Calculated properties

[HISS] F_O in low-density a-InGaZnO4 (4.75 g/cm³), mean over sites (remark: a learned potential made the glass; not checked against measurements): Fermi level, counted upwards from the conduction band minimum, at which the ion takes two electrons and parts into a neutral O vacancy and a distant ion (charge +1) = 0.02 eV
[DFT-HSE06] fluorine-on-oxygen substitutional defect in In2O3 (amorphous), at an O site originally bonded to In at 2.05 Å, In at 2.11 Å, In at 2.20 Å, In at 2.23 Å (remark: a learned potential made the glass; not checked against measurements; one site in one model): Fermi level, counted upwards from the conduction band minimum, at which the ion takes two electrons and parts into a neutral O vacancy and a distant ion (charge +1) = 1.13 eV
[DD-PBE0] F_O in amorphous In-Ga-Zn-O (In:Ga:Zn = 2:1:2), at an O site originally bonded to Ga at 1.90 Å, Zn at 2.05 Å, Zn at 2.05 Å, Zn at 2.05 Å (remark: a learned potential made the glass; not checked against measurements; one site in one model): Fermi level, counted upwards from the conduction band minimum, at which the ion takes two electrons and parts into a neutral O vacancy and a distant ion (charge +1) = 0.56 eV
[DD-PBE0] F_O in amorphous In-Ga-Zn-O (In:Ga:Zn = 2:1:3), at an O site originally bonded to Ga at 1.87 Å, Zn at 1.97 Å, Zn at 2.02 Å, Zn at 2.20 Å (remark: a learned potential made the glass; not checked against measurements; one site in one model): Fermi level, counted upwards from the conduction band minimum, at which the ion takes two electrons and parts into a neutral O vacancy and a distant ion (charge +1) = 0.63 eV